Calculated properties

Task: estimate the PBE0 result for a (11-20)-oriented surface of Pb5SSe2Te2 (R3m) (4.4 Å thin film).
Answer: calculated band gap 2.6 eV

Q: What does HSE06+D3(BJ) give for AuNa3O (Pm-3m)?
A: The calculated band gap is 1.8 eV.